Relaxed structures from a DFT study of As on B's site next to As on B's site in BAs (F-43m)

They can include metastable forms and reference structures, such as a clean host or a free molecule. Learned potentials proposed many of the starting structures, and made any amorphous part.

A periodic cell (As130B126, charge +2), relaxed in r2SCAN:
256
Lattice="-9.5691 9.5691 9.5691 9.5691 -9.5691 9.5691 9.5691 9.5691 -9.5691" pbc="T T T"
B 9.56 7.18 -7.168
As 8.37 5.984 -5.978
As 5.984 8.367 -5.982
As 8.379 10.747 -5.987
B 4.785 4.793 -4.787
B 9.574 4.792 -4.787
B 7.177 7.176 -4.785
B 9.575 9.559 -4.786
B 7.181 11.934 -4.789
As 8.38 3.605 -3.588
As 13.172 3.602 -3.59
As 5.982 5.985 -3.59
As 10.77 5.984 -3.591
As 3.589 8.367 -3.588
As 8.374 8.367 -3.592
As 5.982 10.745 -3.59
B 4.781 2.414 -2.389
B 9.596 2.431 -2.392
B 14.357 2.395 -2.396
B 7.178 4.793 -2.393
B 11.973 4.794 -2.397
B 4.787 7.176 -2.395
B 9.568 7.175 -2.399
B 7.18 9.557 -2.392
B 4.783 11.934 -2.391
As 3.586 1.22 -1.194
As 13.167 1.199 -1.196
As 8.419 1.272 -1.152
As 5.983 3.605 -1.192
As 10.783 3.609 -1.194
As 3.594 5.984 -1.202
As 8.374 5.984 -1.197
As 5.98 8.367 -1.198
As 10.761 8.367 -1.207
As 3.585 10.748 -1.193
As 8.379 10.741 -1.193
As 5.989 13.087 -1.146
As 3.443 15.377 -1.051
B 9.586 0.008 0.014
B 2.388 2.405 0.004
B 7.18 2.431 0.024
B 11.965 2.393 -0.004
B 16.74 2.371 -0.02
B 4.784 4.793 0.002
B 9.571 4.79 -0.001
B 14.352 4.78 -0.005
B 2.404 7.18 -0.012
B 7.173 7.175 -0.004
B 11.947 7.17 -0.021
B 4.786 9.559 0.003
B 9.57 9.556 -0.002
B 2.392 11.95 0
B 7.188 11.912 0.033
B 4.804 14.303 0.044
B 2.362 16.754 0.03
B 4.775 0.065 0.053
As 3.594 -1.194 1.204
As 8.408 -1.189 1.232
As 1.201 1.192 1.191
As 5.989 1.241 1.236
As 10.777 1.202 1.205
As 15.551 1.168 1.174
As 3.593 3.595 1.198
As 8.378 3.609 1.211
As 13.161 3.58 1.19
As 1.221 5.978 1.171
As 5.981 5.984 1.198
As 10.763 5.981 1.191
As 3.59 8.369 1.198
As 8.364 8.367 1.19
As 5.982 10.738 1.214
As 1.194 10.761 1.198
As 3.586 13.124 1.226
As 1.174 15.547 1.217
B 4.788 -2.39 2.398
B 9.586 -2.399 2.41
B 14.36 -2.395 2.393
B 2.395 0.001 2.393
B 7.181 0.006 2.403
B 11.963 -0.013 2.391
B 16.747 -0.01 2.386
B 14.345 2.342 2.356
B 0.003 2.381 2.389
B 4.783 2.417 2.416
B 9.567 2.393 2.393
B 2.4 4.786 2.393
B 7.175 4.794 2.401
B 11.957 4.774 2.385
B 0.033 7.184 2.358
B 4.786 7.177 2.394
B 9.551 7.17 2.375
B 2.396 9.57 2.392
B 7.177 9.554 2.402
B 4.793 11.94 2.408
B 0.007 11.974 2.385
B 2.396 14.355 2.397
As -1.047 5.806 3.438
As 15.544 3.517 3.534
As 3.592 -3.587 3.59
As 8.371 -3.586 3.591
As 13.158 -3.585 3.587
As 1.2 -1.2 3.587
As 5.986 -1.195 3.592
As 10.772 -1.202 3.597
As 3.6 1.19 3.591
As 8.375 1.199 3.595
As 13.154 1.172 3.582
As 1.23 3.555 3.583
As 5.982 3.602 3.601
As 10.762 3.581 3.589
As 3.593 5.982 3.59
As 8.37 5.983 3.59
As 13.148 5.977 3.577
As 1.206 8.375 3.592
As 5.982 8.367 3.594
As 10.729 8.38 3.553
As -1.192 10.789 3.584
As 3.593 10.759 3.597
As 8.366 10.768 3.586
As 1.201 13.164 3.59
B 14.264 4.638 4.691
B 11.915 7.178 4.741
B 4.793 -4.778 4.783
B 9.56 -4.775 4.786
B 2.397 -2.392 4.783
B 7.175 -2.394 4.785
B 11.965 -2.394 4.788
B 4.791 -0.004 4.785
B 9.559 -0.015 4.784
B 14.353 -0.012 4.781
B 11.928 2.343 4.773
B 2.412 2.371 4.79
B 7.176 2.395 4.786
B 0.047 4.733 4.802
B 4.786 4.791 4.79
B 9.567 4.78 4.78
As -2.408 7.182 4.8
B 2.4 7.179 4.786
B 7.177 7.176 4.786
B 0.055 9.633 4.773
B 4.788 9.566 4.788
B 9.558 9.575 4.781
B -2.387 11.983 4.779
B 2.418 11.986 4.78
As 8.36 -5.967 5.979
As 13.153 -5.964 5.978
As 5.982 -3.585 5.979
As 10.763 -3.585 5.98
As 3.597 -1.202 5.979
As 8.367 -1.202 5.979
As 1.218 1.168 5.979
As 5.982 1.197 5.979
As 10.747 1.169 5.979
As -1.143 3.517 5.986
As 13.107 3.518 5.972
As 3.593 3.587 5.979
As 8.371 3.587 5.98
As -3.583 5.456 5.975
As 1.21 5.981 5.98
As 5.982 5.985 5.979
As 10.754 5.981 5.978
As 3.595 8.374 5.983
As 8.369 8.374 5.975
As -3.588 10.799 5.98
As 1.238 10.81 5.986
As 5.982 10.766 5.979
As -1.003 8.583 6.161
B 9.545 -7.152 7.178
B 7.171 -4.778 7.175
B 11.959 -4.777 7.177
B 4.789 -2.394 7.174
B 9.567 -2.392 7.175
B 2.405 -0.015 7.174
B 7.173 -0.004 7.173
B 11.958 -0.01 7.175
B 0.036 2.342 7.185
B 4.788 2.395 7.173
B 9.553 2.371 7.168
B 11.917 4.734 7.157
B 2.397 4.78 7.178
B 7.178 4.791 7.168
As -4.763 7.182 7.155
B 0.049 7.178 7.218
B 4.787 7.175 7.172
B 9.563 7.179 7.173
B 2.405 9.575 7.178
B 7.176 9.565 7.17
B -2.348 9.684 7.22
B -2.299 4.638 7.266
As 5.982 -5.982 8.368
As 10.763 -5.974 8.368
As 3.593 -3.586 8.367
As 8.372 -3.587 8.368
As 5.978 -1.195 8.366
As 10.763 -1.2 8.371
As 3.588 1.199 8.363
As 8.364 1.19 8.368
As 1.202 3.58 8.369
As 5.982 3.602 8.358
As 10.735 3.555 8.375
As -1.185 5.977 8.382
As 3.594 5.983 8.368
As 8.371 5.982 8.369
As 1.234 8.38 8.406
As 5.982 8.367 8.364
As 10.757 8.375 8.367
As 8.37 10.759 8.361
As -3.407 8.583 8.565
B 7.181 2.417 9.543
B 9.568 -9.568 9.566
B 9.568 -4.783 9.561
B 7.175 -2.39 9.561
B 4.783 0.006 9.556
B 9.569 0.001 9.565
B 2.396 2.393 9.565
B 0.007 4.774 9.573
B 4.789 4.794 9.557
B 9.564 4.786 9.565
B -2.349 7.178 9.615
B 2.413 7.17 9.584
B 7.178 7.177 9.564
B 4.787 9.554 9.556
As 8.378 -6.014 10.731
As 3.555 -1.189 10.727
As 5.975 1.241 10.723
As 3.586 3.609 10.747
As 5.981 -3.588 10.751
As 8.369 -1.195 10.755
As 1.187 1.202 10.753
As -1.197 3.581 10.768
As 8.371 3.595 10.761
As -3.586 5.981 10.776
As 1.201 5.981 10.767
As 5.983 5.984 10.76
As 3.599 8.367 10.769
As 8.374 8.369 10.761
B 7.159 -4.836 11.914
B 4.743 -2.391 11.912
B 2.378 0.008 11.944
B 7.188 0.064 11.906
B 4.784 2.431 11.935
B -0.001 2.393 11.963
B -2.388 4.78 11.963
B 2.393 4.79 11.959
B 7.179 4.793 11.957
As 5.8 -0.987 12.964
As 3.544 1.272 13.111
As -3.588 3.587 13.16
As 1.181 3.609 13.152
As 5.98 3.605 13.151
B 4.741 0.114 14.309
B -2.394 2.395 14.354
B 2.368 2.431 14.351
As 3.396 -0.987 15.368
As 1.156 1.241 15.541
B 2.339 0.065 16.755

A periodic cell (As130B126, charge +1, net moment 1 μB), relaxed in r2SCAN:
256
Lattice="-9.5691 9.5691 9.5691 9.5691 -9.5691 9.5691 9.5691 9.5691 -9.5691" pbc="T T T"
As 8.377 8.373 -8.372
B 7.185 9.57 -7.185
As 5.997 8.373 -5.996
As 10.757 8.374 -5.991
B 9.566 4.801 -4.769
B 7.19 7.179 -4.797
B 11.942 7.179 -4.8
B 4.814 9.572 -4.811
As 8.374 3.588 -3.589
As 13.166 3.601 -3.575
As 6.006 5.976 -3.608
As 10.759 5.99 -3.584
As 3.638 8.367 -3.63
As 8.376 8.375 -3.592
As 5.99 10.767 -3.594
As 3.589 13.156 -3.587
B 2.458 9.578 -2.454
B 9.566 2.407 -2.375
B 14.357 2.391 -2.387
B 2.409 4.768 -2.409
B 7.185 4.781 -2.396
B 11.948 4.786 -2.391
B 4.829 7.173 -2.421
B 9.566 7.182 -2.39
B 7.184 9.573 -2.396
B 4.797 11.967 -2.397
B 2.395 14.356 -2.391
As 13.16 1.197 -1.187
As 6.006 3.568 -1.2
As 10.759 3.593 -1.186
As 15.543 3.585 -1.19
As 3.68 5.932 -1.245
As 8.376 5.98 -1.197
As 13.132 5.976 -1.201
As 5.995 8.372 -1.201
As 10.758 8.376 -1.197
As 3.611 10.769 -1.199
As 1.2 13.165 -1.193
As 1.188 17.941 -1.185
B 2.512 7.111 -0.065
B 0.001 -0.001 0.006
B 14.358 -0.001 0.004
B 2.401 2.382 -0.002
B 7.19 2.379 0.002
B 11.942 2.376 0.003
B 16.745 2.39 0
B 14.292 4.736 -0.006
B 4.829 4.755 -0.003
B 9.566 4.786 0.006
B 7.184 7.176 0
B 11.947 7.176 -0.001
B 4.8 9.571 -0.001
B 9.566 9.57 0
B 2.458 12.024 -0.009
B 0.004 14.357 0.003
As 0.102 9.325 0.244
As 1.391 5.781 1.032
As 3.591 -1.196 1.197
As 8.377 -1.196 1.197
As 13.16 -1.196 1.197
As 1.2 1.193 1.195
As 5.997 1.18 1.196
As 10.757 1.185 1.198
As 15.55 1.195 1.197
As 3.638 3.546 1.191
As -1.195 3.58 1.197
As 8.376 3.584 1.198
As 13.122 3.56 1.199
As 5.995 5.976 1.196
As 10.758 5.98 1.2
As 3.605 8.373 1.197
As 8.376 8.373 1.197
As 5.995 10.77 1.197
As -1.195 13.166 1.196
As 3.638 13.2 1.202
As 1.2 15.553 1.198
As 1.391 10.965 1.361
As 0.102 7.421 2.149
B 4.789 -2.389 2.392
B 9.57 -2.387 2.392
B 2.392 -0.001 2.389
B 7.185 -0.008 2.394
B 11.962 -0.004 2.392
B 0.004 2.389 2.39
B 4.814 2.365 2.396
B 9.568 2.386 2.395
B 14.342 2.383 2.389
B 2.458 4.722 2.402
B 7.184 4.78 2.396
B 11.945 4.775 2.395
B 4.8 7.175 2.394
B 9.566 7.176 2.393
B 7.184 9.57 2.393
B 0 12.012 2.432
B 4.829 11.991 2.396
B -2.393 14.356 2.393
B 2.401 14.364 2.395
B 0.001 16.747 2.387
B 2.512 9.635 2.458
As 3.591 -3.58 3.59
As 8.379 -3.583 3.587
As 5.981 -1.196 3.588
As 10.769 -1.198 3.586
As -1.195 1.196 3.585
As 3.589 1.192 3.583
As 8.374 1.192 3.589
As 13.158 1.19 3.585
As 1.2 3.581 3.586
As 5.99 3.582 3.591
As 10.759 3.583 3.591
As 15.535 3.578 3.587
As -1.257 5.929 3.641
As 3.611 5.977 3.593
As 8.376 5.98 3.589
As 13.13 5.971 3.598
As 5.995 8.373 3.594
As 10.758 8.37 3.59
As -1.207 10.762 3.586
As 3.68 10.814 3.638
As 1.206 13.189 3.623
As -1.19 15.552 3.583
As 1.391 8.538 3.789
B 4.788 -4.78 4.783
B 7.176 -2.393 4.783
B 11.97 -2.395 4.774
B -0.002 0.002 4.779
B 4.773 -0.004 4.776
B 9.573 -0.002 4.781
B -2.389 2.395 4.78
B 2.395 2.39 4.784
B 7.18 2.387 4.788
B 11.965 2.391 4.783
B 0.007 4.775 4.794
B 4.797 4.779 4.791
B 9.568 4.786 4.784
B 14.348 4.786 4.784
B -2.417 7.19 4.803
B 2.458 7.167 4.847
B 7.184 7.173 4.789
B 11.945 7.175 4.794
B 0 9.608 4.835
B 4.829 9.573 4.814
B 9.566 9.564 4.783
B -2.4 11.961 4.785
B 2.409 11.978 4.802
B -4.781 14.355 4.78
As 10.775 -3.622 5.949
As 8.374 -5.98 5.982
As 5.974 -3.583 5.977
As 3.553 -1.194 5.953
As 8.374 -1.196 5.972
As 1.189 1.199 5.975
As 5.966 1.194 5.97
As 10.769 1.193 5.974
As -1.194 3.583 5.986
As 3.589 3.59 5.98
As 8.375 3.593 5.976
As -3.603 5.983 5.992
As 1.2 5.984 5.989
As 5.99 5.979 5.987
As 10.759 5.978 5.987
As -1.195 8.372 5.99
As 3.639 8.378 6.023
As 8.376 8.371 5.986
As -3.595 10.76 5.985
As 1.206 10.799 6.013
As 6.006 10.77 6.001
B 4.723 -2.398 7.129
B 9.569 -2.432 7.127
B 7.169 -4.785 7.177
B 2.376 0.002 7.168
B 7.152 -0.013 7.159
B -0.001 2.391 7.179
B 4.779 2.391 7.178
B 9.576 2.401 7.168
B -2.389 4.79 7.174
B 2.395 4.786 7.179
B 7.18 4.782 7.183
B -4.796 7.181 7.186
B 0.004 7.179 7.181
B 4.814 7.174 7.204
B 9.568 7.175 7.183
B -2.393 9.57 7.179
B 2.401 9.572 7.188
B 7.19 9.567 7.19
B -4.781 11.957 7.179
As 10.96 -1.361 8.174
As 10.775 -6.012 8.339
As 5.883 -1.197 8.302
As 8.312 1.248 8.322
As 8.379 -8.375 8.379
As 8.362 -3.585 8.377
As -1.193 1.197 8.373
As 3.561 1.206 8.364
As -3.579 3.595 8.372
As 1.189 3.594 8.371
As 5.966 3.599 8.376
As -5.98 5.985 8.379
As -1.195 5.985 8.373
As 3.589 5.987 8.377
As 8.374 5.98 8.377
As -3.588 8.372 8.374
As 1.2 8.375 8.377
As 5.997 8.373 8.389
As -5.978 10.756 8.372
As -1.19 10.76 8.376
B 9.569 -4.835 9.53
B 6.943 -2.489 9.473
B 4.743 0.01 9.559
B -2.385 2.396 9.566
B 2.376 2.401 9.567
B 7.152 2.41 9.582
B -4.756 4.811 9.567
B -0.002 4.79 9.567
B 4.773 4.793 9.573
B -7.177 7.178 9.573
B -2.384 7.185 9.569
B 2.392 7.18 9.571
B 7.185 7.176 9.578
B -4.78 9.565 9.571
B 0.001 9.564 9.571
As 5.884 -3.66 10.765
As 3.567 -1.196 10.766
As 7.657 -1.196 10.766
As 1.188 1.197 10.763
As 5.884 1.268 10.766
As -1.193 3.593 10.764
As 3.553 3.616 10.764
As -3.572 5.996 10.766
As 1.188 5.991 10.764
As 5.981 5.982 10.765
B 7.152 -4.802 11.949
B 4.743 -2.403 11.972
B 2.378 0.001 11.963
B -0.003 2.39 11.957
B 4.723 2.441 11.968
B -2.379 4.798 11.96
B 2.373 4.8 11.959
B 4.789 7.178 11.958
B 6.943 0.096 12.058
As 1.19 3.584 13.149
As 3.591 5.98 13.149
As 5.884 -1.196 13.229
As -1.193 1.197 13.159
As 3.563 1.201 13.163
As -3.564 3.608 13.162
As 5.974 3.592 13.152
B -0.003 4.77 14.338
B 4.723 0.006 14.403
B -2.384 2.396 14.358
B 2.379 2.391 14.353
As 1.19 1.187 15.546
As 3.597 3.576 15.538
As 3.553 -1.198 15.578
B -0.003 2.376 16.731
B 2.373 -0.003 16.762

A periodic cell (As130B126), relaxed in r2SCAN:
256
Lattice="-9.5691 9.5691 9.5691 9.5691 -9.5691 9.5691 9.5691 9.5691 -9.5691" pbc="T T T"
B 9.565 9.568 -9.561
As 8.374 8.372 -8.37
As 10.753 8.374 -5.991
B 9.563 4.799 -4.77
B 7.187 7.177 -4.798
B 11.937 7.179 -4.801
B 4.811 9.57 -4.811
B 9.564 9.572 -4.791
As 13.161 3.6 -3.576
As 6.002 5.976 -3.609
As 10.754 5.989 -3.585
As 3.635 8.368 -3.627
As 8.372 8.375 -3.593
As 5.987 10.768 -3.595
As 3.586 13.156 -3.586
B 2.455 9.572 -2.45
B 9.563 2.406 -2.375
B 14.354 2.39 -2.387
B 7.182 4.78 -2.396
B 11.943 4.786 -2.391
B 4.827 7.171 -2.422
B 9.563 7.182 -2.39
B 7.18 9.573 -2.396
B 4.794 11.966 -2.396
B 2.39 14.352 -2.388
As 1.387 8.215 -1.384
As 13.156 1.196 -1.187
As 6.002 3.568 -1.199
As 10.754 3.591 -1.186
As 15.537 3.585 -1.189
As 3.675 5.934 -1.244
As 8.372 5.979 -1.197
As 13.127 5.974 -1.201
As 5.991 8.373 -1.201
As 10.754 8.376 -1.196
As 3.605 10.769 -1.199
As 1.198 13.159 -1.189
As 1.182 17.94 -1.182
B 2.51 7.112 -0.067
B 14.355 -0.001 0.005
B 2.398 2.382 -0.001
B 7.187 2.377 0.002
B 11.935 2.372 0.005
B 16.742 2.392 0.001
B 14.277 4.728 -0.005
B 4.826 4.755 -0.004
B 9.562 4.786 0.007
B 7.18 7.176 0
B 11.944 7.176 0
B 4.795 9.57 0
B 9.563 9.57 0
B 2.455 12.02 -0.002
B 0.001 14.354 0.005
B 2.388 16.746 0.006
As 0.039 9.294 0.275
As 1.413 5.768 1.026
As 3.587 -1.197 1.197
As 8.374 -1.198 1.197
As 13.156 -1.197 1.197
As 1.196 1.194 1.195
As 5.996 1.177 1.197
As 10.751 1.182 1.198
As 15.546 1.196 1.198
As 3.641 3.542 1.194
As -1.198 3.584 1.197
As 8.372 3.582 1.199
As 13.113 3.555 1.199
As 5.991 5.975 1.197
As 10.754 5.979 1.2
As 3.596 8.372 1.197
As 8.372 8.372 1.197
As 5.991 10.77 1.197
As -1.198 13.16 1.197
As 3.635 13.197 1.201
As 1.196 15.55 1.2
As 1.387 10.953 1.354
As 0.117 7.408 2.161
B 4.786 -2.389 2.393
B 9.566 -2.387 2.393
B 2.388 -0.001 2.389
B 7.183 -0.011 2.395
B 11.957 -0.006 2.393
B 16.751 0.001 2.385
B 0.001 2.391 2.39
B 4.816 2.361 2.395
B 9.563 2.384 2.396
B 14.335 2.382 2.391
B 2.464 4.716 2.399
B 7.18 4.779 2.397
B 11.94 4.774 2.397
B 4.795 7.175 2.395
B 9.563 7.175 2.394
B 7.18 9.57 2.394
B 0.005 12.007 2.428
B 4.827 11.992 2.398
B 2.398 14.362 2.396
B -0.003 16.746 2.388
B 2.51 9.637 2.458
As 3.587 -3.581 3.59
As 8.375 -3.582 3.589
As 5.978 -1.197 3.59
As 10.766 -1.199 3.588
As 15.563 -1.196 3.573
As -1.198 1.198 3.584
As 3.586 1.192 3.582
As 8.371 1.19 3.592
As 13.153 1.188 3.587
As 1.198 3.585 3.584
As 5.989 3.58 3.592
As 10.755 3.581 3.594
As 15.531 3.579 3.583
As -1.272 5.936 3.633
As 3.608 5.974 3.595
As 8.373 5.978 3.591
As 13.127 5.973 3.597
As 5.991 8.372 3.594
As 10.754 8.369 3.591
As -1.211 10.761 3.579
As 3.675 10.814 3.635
As 1.2 13.186 3.62
As -1.194 15.55 3.583
As 1.413 8.544 3.801
B 4.785 -4.779 4.785
B 7.173 -2.392 4.787
B 11.967 -2.396 4.777
B 4.767 -0.004 4.776
B 9.57 -0.004 4.785
B -2.393 2.397 4.778
B 2.391 2.392 4.782
B 7.177 2.385 4.79
B 11.96 2.388 4.787
B -0.001 4.781 4.788
B 4.796 4.778 4.791
B 9.563 4.783 4.787
B 14.344 4.786 4.784
B -2.425 7.193 4.801
B 7.18 7.173 4.79
B 11.94 7.173 4.796
B 0.002 9.607 4.831
B 4.826 9.574 4.815
B 9.562 9.563 4.784
B -2.402 11.957 4.783
B 2.405 11.977 4.801
B 2.464 7.17 4.854
As 8.37 -5.979 5.984
As 5.969 -3.582 5.981
As 10.77 -3.62 5.953
As 3.548 -1.196 5.953
As 8.372 -1.196 5.979
As 1.186 1.199 5.975
As 5.961 1.192 5.971
As 10.767 1.19 5.98
As -1.196 3.587 5.983
As 3.586 3.59 5.98
As 8.373 3.588 5.982
As -3.608 5.987 5.991
As 1.198 5.985 5.985
As 5.989 5.977 5.99
As 10.755 5.976 5.989
As -1.198 8.373 5.985
As 3.641 8.376 6.028
As 8.372 8.37 5.987
As -3.602 10.759 5.985
As 1.2 10.798 6.011
As 6.002 10.769 6.001
As -1.199 13.155 5.98
B 4.717 -2.395 7.131
B 9.574 -2.428 7.132
B 7.167 -4.783 7.182
B 11.974 -4.8 7.161
B 2.373 0.003 7.168
B 7.146 -0.01 7.159
B -0.006 2.392 7.177
B 4.774 2.391 7.179
B 9.569 2.393 7.177
B -2.393 4.791 7.173
B 2.391 4.788 7.178
B 7.177 4.78 7.185
B -4.803 7.179 7.188
B 0.001 7.18 7.178
B 4.816 7.174 7.209
B 9.563 7.173 7.185
B -2.397 9.568 7.177
B 2.398 9.571 7.187
B 7.187 9.567 7.192
B -4.784 11.956 7.179
As 10.769 -6.011 8.341
As 5.886 -1.198 8.302
As 8.299 1.241 8.329
As 8.375 -8.374 8.381
As 8.358 -3.579 8.378
As -1.196 1.197 8.372
As 3.56 1.204 8.366
As -3.582 3.596 8.371
As 1.186 3.595 8.37
As 5.961 3.599 8.378
As -5.985 5.983 8.382
As -1.198 5.985 8.371
As 3.586 5.987 8.378
As 8.371 5.978 8.38
As -3.592 8.371 8.373
As 1.196 8.374 8.375
As 5.996 8.372 8.393
As -5.982 10.756 8.374
As -1.194 10.758 8.375
B 9.571 -4.83 9.532
B 6.937 -2.486 9.46
B 4.744 0.009 9.56
B -2.389 2.397 9.566
B 2.373 2.401 9.567
B 7.146 2.41 9.579
B -4.758 4.811 9.569
B -0.005 4.791 9.567
B 4.767 4.794 9.574
B -2.388 7.185 9.569
B 2.388 7.181 9.571
B 7.183 7.175 9.581
B -4.783 9.564 9.571
B -0.004 9.561 9.571
As 5.877 -3.664 10.752
As 3.565 -1.197 10.766
As 1.185 1.197 10.763
As 5.886 1.268 10.767
As -1.197 3.594 10.764
As 3.548 3.616 10.765
As -3.575 5.997 10.766
As 1.184 5.992 10.765
As 5.978 5.979 10.766
As 7.6 -1.301 10.87
B 7.144 -4.8 11.945
B 4.742 -2.401 11.971
B 2.375 0 11.963
B -0.007 2.391 11.957
B 4.717 2.439 11.964
B -2.382 4.799 11.961
B 2.368 4.801 11.959
B 7.173 4.783 11.961
B 4.786 7.177 11.959
B 6.937 0.11 12.056
As 1.184 3.585 13.15
As 5.877 -1.182 13.234
As -1.197 1.197 13.16
As 3.558 1.202 13.165
As -3.567 3.609 13.163
As 5.969 3.589 13.151
As 3.587 5.98 13.15
B -0.006 4.77 14.339
B 4.785 4.785 14.349
B 4.708 0.006 14.411
B -2.387 2.397 14.359
B 2.374 2.392 14.353
As 1.185 1.186 15.547
As 3.592 3.576 15.539
As 3.544 -1.198 15.583
B -0.006 2.375 16.732
B 2.366 -0.004 16.766
